[r2SCAN] tetragonal SnHfO₂S (space group P4/mmm, tetragonal), pressure: 6 GPa: lattice constant a = 4.027 Å, lattice constant c = 5.043 Å, density = 7.335 g/cm³, mean distance to the nearest neighbour = 2.282 Å, shortest distance from S to its first shell of neighbours = 2.521 Å, longest distance from S to its first shell of neighbours = 2.848 Å
[rSCAN] rhombohedral SrAl₂TiO₆ (space group R32, rhombohedral), pressure: 7.5 GPa: hole mass (harmonic mean over directions) = 1.332 m_e
[PBE] PbTiO3 (space group R3m): density = 7.783 g/cm³, mean distance to the nearest neighbour = 1.997 Å, lattice constant a = 5.640 Å, lattice constant c = 7.041 Å, mean distance from the Pb site to its 12 nearest neighbours = 2.859 Å; vs experiment: PbTiO3 (P4mm): density = 7.9 g/cm³ (single crystal)
[GW (G0W0@PBE)] trigonal C₂Si (space group P3m1, trigonal), -1.2% (0001) biaxial strain: computed smallest direct gap = 4.073 eV
[LDA] hcp Hf (space group P6₃/mmc, hexagonal), +1% [11-20] uniaxial strain: density of states within about 0.2 eV of the Fermi level = 0.832 states/eV per atom, mean Fermi velocity = 3.821 10⁵ m/s
[PBEsol] trigonal HfTiVN₃ (space group P3m1, trigonal), +1.6% equibiaxial strain in (11-20), other strain components zero (remark: doubtful): density of states within about 0.2 eV of the Fermi level = 0.532 states/eV per atom
[PBEsol] hexagonal MgBi (space group P-6m2, hexagonal), +2% (0001) biaxial strain: computed band gap = 0.00 eV
[PBE] trigonal CoNiCu (space group P3m1, trigonal): magnetic moment = 0.74 μB per atom
[Tersoff (force field)] 6H-SiC, P63mc configuration 2 prior to optimization: energy relative to the P3m1 structure = -489.9 meV/atom
[Tersoff (force field)] monoclinic ordered Ge₀.₁₂₅Si₀.₈₇₅ (space group C2/m, monoclinic), +0.75% (010) biaxial strain: volume = 20.5 Å³ per atom
[r2SCAN0] trigonal SiSSe (space group P3m1, trigonal): computed smallest direct gap = 3.153 eV
[LDA (VWN)] PtTe2 (space group P-3m1): density of states within about 0.2 eV of the Fermi level = 0.431 states/eV per atom, mean Fermi velocity = 5.592 10⁵ m/s
[PBE] orthorhombic Ag₃Cd (space group Pnnm, orthorhombic), -0.5% (100) biaxial strain: volume = 18.7 Å³ per atom
[PBE] C15 HfZn2 (space group Fd-3m): bulk modulus = 111 GPa
[revPBE] orthorhombic CrWN₂ (space group Pmm2, orthorhombic), +1% [010] uniaxial strain: density of states within about 0.2 eV of the Fermi level = 0.630 states/eV per atom, mean Fermi velocity = 3.363 10⁵ m/s
[PBE0] tetragonal Pb₂ZrTiO₆ (space group P4/mmm, tetragonal), using the Ba₂ZrTiO₆ cell parameters: computed smallest direct gap = 3.599 eV